First-principles data

Zr2TaC2H2 (space group R-3m, #166) by PBE → net moment 0.00 μB/atom
ScOsPdAl (space group F-43m) by r2SCAN → net moment 0.00 μB/atom